First-principles data

Co_1 on clean RuAl(110) / r2SCAN+rVV10 (remark: this method missed its lab check on metal adatoms; the program warned about an electronic state; the slab's magnetism may be an artefact) / adatom adsorption energy, E_ads = E(slab+atom) − E(slab) − E(atom): -4.004 eV
Ru(0001), with a quarter layer of O in hcp hollows (2×2), O atom (bonded to O, and to 2 Ru of the surface) of intact adsorbed O3, coverage 0.99 per nm² / PBEsol ΔSCF on r2SCAN+rVV10 geometries (remark: at best metastable, as a reacted form is lower) / O 1s XPS peak position on a Fermi-referenced binding-energy scale calibrated with one measured line: 531.43 eV